Calculated properties

compound; symmetry; functional; result
MgAuZn₁₁; C2/m, No. 12; r2SCAN meta-GGA; "states at the Fermi level per eV per atom of its element (Au 5d) 0.063; states at the Fermi level per eV per atom of its element (Zn 3d) 0.007"
Sc₂CuGe; P2₁/m, No. 11; r2SCAN meta-GGA; "states at the Fermi level per eV per atom of its element (Sc 3d) 0.93; states at the Fermi level per eV per atom of its element (Cu 3d) 0.098; states at the Fermi level per eV per atom of its element (Ge 4s) 0.010; states at the Fermi level per eV per atom of its element (Ge 4p) 0.099"
CrMn₃Ir₁₂; P4/mmm, No. 123; r2SCAN meta-GGA; "states at the Fermi level per eV per atom of its element (Cr 3d) 0.55; states at the Fermi level per eV per atom of its element (Mn 3d) 0.55; states at the Fermi level per eV per atom of its element (Ir 5d) 0.82"
kagome FeSn; P6/mmm, No. 191; r2SCAN meta-GGA; "states at the Fermi level per eV per atom of its element (Fe 3d) 0.48; states at the Fermi level per eV per atom of its element (Sn 5s) 0.062; states at the Fermi level per eV per atom of its element (Sn 5p) 0.30"
NiPd₁₂Au₆; R3̄, No. 148; r2SCAN meta-GGA; "states at the Fermi level per eV per atom of its element (Ni 3d) 0.54; states at the Fermi level per eV per atom of its element (Pd 4d) 0.91; states at the Fermi level per eV per atom of its element (Au 5d) 0.18"
La₅Au₂; C2/c, No. 15; r2SCAN meta-GGA; "states at the Fermi level per eV per atom of its element (La 5d) 1.04; states at the Fermi level per eV per atom of its element (La 4f) 0.12; states at the Fermi level per eV per atom of its element (Au 5d) 0.070"
BaPdCuAl; R3m, No. 160; r2SCAN meta-GGA; "states at the Fermi level per eV per atom of its element (Ba 5d) 0.67; states at the Fermi level per eV per atom of its element (Pd 4d) 0.24; states at the Fermi level per eV per atom of its element (Cu 3d) 0.11; states at the Fermi level per eV per atom of its element (Al 3p) 1.02"
La₂NiPt₄Si₃; P4̄m2, No. 115; r2SCAN meta-GGA; "states at the Fermi level per eV per atom of its element (La 5d) 0.66; states at the Fermi level per eV per atom of its element (La 4f) 0.080; states at the Fermi level per eV per atom of its element (Ni 3d) 1.70; states at the Fermi level per eV per atom of its element (Pt 5d) 0.38; states at the Fermi level per eV per atom of its element (Si 3p) 0.47"